Calculated properties

Li2Mg2NiPtIn2 (P-4m2) by r²SCAN -> mean Bader atomic volume of lithium 3.5 Å^3, mean Bader atomic volume of magnesium 6.5 Å^3, mean Bader atomic volume of nickel 24.2 Å^3, mean Bader atomic volume of platinum 33.6 Å^3, mean Bader atomic volume of indium 25.8 Å^3
monoclinic NiIr2 (C2/m) by r²SCAN -> mean Bader atomic volume of nickel 10.0 Å^3, mean Bader atomic volume of iridium 14.8 Å^3
orthorhombic Cr3GeC (Cmcm) by r²SCAN -> mean Bader atomic volume of chromium 10.4 Å^3, mean Bader atomic volume of germanium 17.9 Å^3, mean Bader atomic volume of carbon 9.9 Å^3
MnPt2Zn (P4/mmm) by r²SCAN -> mean Bader atomic volume of manganese 9.9 Å^3, mean Bader atomic volume of platinum 18.8 Å^3, mean Bader atomic volume of zinc 10.5 Å^3